Computed values

Q: What does PET-MAD-S 1.6+D3(BJ) (machine-learned potential) give for BiSbI6 (R3)?
A: The compression modulus is 12 GPa.